Computed values

r²SCAN run on zirconium phosphide (Zr3P) (No. 82), (110) facet finished: γ_surf = 1.82 J m-2
r2SCAN+rVV10 run on F-43m GaAs(111)A on Pnma SnSe(100), fit 2 finished: work of separation W_sep = 0.529 J m-2, smallest cross-interface atomic separation = 2.67 Å, interface dipole (ID) = 0.0438 eV